Simulation summary

* amorphous form of In2O3, In atom (neighbours O at 2.13, 2.13, 2.18, 2.26, 2.32 and 2.32 Å; nearest metal In at 3.17 Å; 3.32 Å from the defect) at an O vacancy (charge +2; the missing O was bonded to 4 In; nearest metals In at 2.1 Å, In at 2.3 Å, In at 2.6 Å, In at 2.7 Å and In at 3.3 Å): HSE06 ΔSCF on r2SCAN geometries (remark: not checked against measurements; a learned potential made the glass; without the cell's charged background, about 0.2 eV higher per unit of positive charge) XPS chemical shift ΔE_b of the In 3d level relative to its mean in the defect-free film 0.39 eV